Computed values

- initially bare Si(111)-(2×2) adatom–rest-atom surface after adsorption of 0.7 HCl per nm², 1.53 nm² supercell: r2SCAN+rVV10 (remark: a rebuilt layer, which a real surface needn't reach; this method missed its lab check on level shifts) modification-induced vacuum level shift, measured against the potential deep inside the slab 0.05 eV
- bare (010) surface of β-Ga2O3, ligand transfer O* + NbCl5 → O-NbCl4* + Cl*, which hands Cl to a top Ga atom (originally bonded to 3 O), 1.37 nm² supercell: HSE06-D3(BJ)//r2SCAN+rVV10 (remark: not checked against measurements; the surface is metastable, as it has a lower form) E_ads before reaction (negative = bound) -3.75 eV
- C-for-Si substitution in the near-interface region of SiO2 on polar-oriented 4H-SiC, 1.3 Å inside the a-SiO2 layer, measured from interface 2 with the C-face (000-1) of 4H-SiC, site bonded to 4 O atoms: HISS (remark: one site in one model; a metastable level in HSE06; includes a wider rearrangement of the stack; involves a charge that breaks a bond of the interface's own; the same calculation in HSE06 missed its lab check) thermodynamic transition level ε(-1/-2) relative to the 4H-SiC valence band maximum 2.82 eV
- reaction Mo(CH3NCH2)(N(CH3)2)* → Mo(N(CH3)2)* + CH3NCH2* on Si-terminated Mo5Si3(110): rev-vdW-DF2 (remark: this method puts whole depositions too far uphill) ΔE_rxn (species adsorbed separately) -0.23 eV